Task: estimate the EAM (force field) result for the (10-10) surface plane of Al2Cu3Co3 [R-3m] (3.5 Å slab).
Answer: surface energy σ 1.82 J m-2

Q: What does PET-OMat-S (machine-learned potential) give for the (1 0 0) surface plane of MoTa [Cmmm] (8.1 Å slab)?
A: The surface energy σ is 3.03 J m-2.